Task: estimate the SOGGA result for nitrogen at the carbon position in AlV3C2 in P6_3/mmc (site fraction 1/16).
Answer: substitution energy E_sub -1.32 eV

Task: estimate the DFT-PBEsol result for V substituting for Sn in ZnGa2SnN4 in Pmm2 (1 in 4).
Answer: substitution energy E_sub -1.47 eV

Q: What does DFT-PBEsol give for gadolinium at the lanthanum position in Al3IrLa in I4mm (site fraction 1/5)?
A: The substitution energy E_sub is 0.07 eV.

Task: estimate the DFT-r2SCAN result for zinc at the titanium position in cubic TiSrO3 in Pm-3m (site fraction 1/8).
Answer: substitution energy E_sub 9.18 eV

Q: What does DFT-HSE06 give for germanium at the tin position (site 1 of 3) in Sn3Si11C2 in P3m1 (site fraction 1/9)?
A: The substitution energy E_sub is -0.91 eV.

Q: What does SOGGA give for Pt substituting for Ni in ZrNiSi in P4/nmm (1 in 8)?
A: The substitution energy E_sub is -0.35 eV.

Task: estimate the DFT (LDA) result for lead at the indium position in Ga3InP3Sb in Pm (site fraction 1/4) (remark: doubtful).
Answer: substitution energy E_sub 1.11 eV

Task: estimate the DFT-HSE06 result for niobium at the titanium position in InTiHfN in P-3m1 (site fraction 1/8).
Answer: substitution energy E_sub 0.73 eV

Q: What does DFT-r2SCAN give for rubidium at the barium position (7-fold site) in MgBa2As2 in Cmc2_1 (site fraction 1/12)?
A: The substitution energy E_sub is 2.48 eV.

Task: estimate the DFT-HSE06 result for Si substituting for Sn in antiperovskite Ba3SnO in Pm-3m (1 in 7).
Answer: substitution energy E_sub 1.35 eV

Task: estimate the BEEF-vdW result for chromium at the copper position in CuO in P4_2/mmc (site fraction 1/16) (remark: doubtful: it includes the strain energy of another functional's geometry).
Answer: substitution energy E_sub -2.00 eV

Q: What does DFT-HSE06 give for lead at the silver position in AgPd5Si in P4/mmm (site fraction 1/4)?
A: The substitution energy E_sub is -1.45 eV.

Task: estimate the r²SCAN+rVV10 result for iridium at the nickel position in beta1-Ni3Si (site fraction 1/24).
Answer: substitution energy E_sub 0.41 eV

Task: estimate the SOGGA result for tantalum at the titanium position (next to 2 Al and 10 Ti) in AlTi8 in I4/mmm (site fraction 1/24) (remark: doubtful: it includes the strain energy of another functional's geometry).
Answer: substitution energy E_sub 0.18 eV

Task: estimate the PET-OMat-S (machine-learned potential) result for Pt substituting for Pd (site 2 of 3) in Ba2Pd4SbBi3 in C222 (1 in 12).
Answer: substitution energy E_sub 0.17 eV

Task: estimate the DFT-PBEsol result for cadmium at the aluminum position (site 1 of 4) in Al4InP2As3 in Imm2 (site fraction 1/12).
Answer: substitution energy E_sub 1.54 eV